Rh2RuAl4 (R3m), -1% biaxial strain in the (0001) plane / r2SCAN / E(ε) − E(0) 3.080 meV per atom / mean in-plane stress (negative in compression) -3.489 GPa
BeO (P42/mnm), -2% uniaxial strain along [100] / MACE-MPA-0 (machine-learned potential) / E(ε) − E(0) 2.610 meV per atom / uniaxial stress (tension positive) -5.839 GPa
cubic monocalcium silicate perovskite (Pm-3m), ε = -4.5% along [001], all other strain components zero / PET-OMat-S (machine-learned potential) / E(ε) − E(0) 23.52 meV per atom / uniaxial stress (tension positive) -19.14 GPa
cubic double perovskite strontium aluminum niobate, biaxial ε∥ = +1.5%, (111) plane / PBEsol / E(ε) − E(0) 6.076 meV per atom / mean in-plane stress (negative in compression) 5.432 GPa
C4H9NO2Se (P-1), uniaxial strain ε = +0.5% along [010] / r2SCAN+D3(BJ) / E(ε) − E(0) 0.057 meV per atom / uniaxial stress (tension positive) 0.251 GPa
Y4Ir3Au (P4/mmm), uniaxial strain ε = +1% along [100] / r2SCAN / E(ε) − E(0) 0.872 meV per atom / uniaxial stress (tension positive) 0.902 GPa
tetragonal calcium titanium trioxide perovskite, uniaxial strain ε = -0.75% along [110] / SOGGA11 / E(ε) − E(0) 0.688 meV per atom / uniaxial stress (tension positive) -1.918 GPa
2H delafossite copper aluminum dioxide, under biaxial strain of +1.5% in the (10-10) plane, other dimensions fixed / SevenNet-0 (machine-learned potential) / E(ε) − E(0) 6.873 meV per atom / mean in-plane stress (negative in compression) 6.935 GPa
SrAg3Al2 (P6/mmm), uniaxial strain ε = -1.5% along [0001] / AM05 (remark: doubtful) / E(ε) − E(0) 1.729 meV per atom
Ta4Pt5Pd (P4/mmm), ε = +4.5% along [100], all other strain components zero / PET-OMAD-S (machine-learned potential) / E(ε) − E(0) 31.66 meV per atom / uniaxial stress (tension positive) 13.01 GPa
scheelite-type zirconium(IV) silicate, biaxial ε∥ = +0.75%, (110) plane / rigid-ion Morse (force field) / E(ε) − E(0) 1.695 meV per atom / mean in-plane stress (negative in compression) 3.592 GPa
L12 PtCu3, biaxial ε∥ = +2%, (110) plane / PET-MAD-S 1.6 (machine-learned potential) / E(ε) − E(0) 9.434 meV per atom / mean in-plane stress (negative in compression) 5.948 GPa
4H-germanium, shear strain of +1.5% between the [11-20] and [1-100] directions / GFN1-xTB (tight binding) / E(ε) − E(0) 0.568 meV per atom / tangential stress 0.487 GPa
gallium(III) antimonide (Pa-3), biaxial ε∥ = +1.6%, (111) plane / PET-OMAD-S (machine-learned potential) / E(ε) − E(0) 3.585 meV per atom / mean in-plane stress (negative in compression) 1.373 GPa
Mn2Ga5 (P4/mbm), biaxial ε∥ = -4.5%, (001) plane / PET-OMat-S (machine-learned potential) / E(ε) − E(0) 55.60 meV per atom / mean in-plane stress (negative in compression) -14.51 GPa
Ag2CuIn2 (C2/m), biaxial ε∥ = -1.5%, (010) plane / PET-MAD-S 1.6 (machine-learned potential) / E(ε) − E(0) 2.192 meV per atom / mean in-plane stress (negative in compression) -1.239 GPa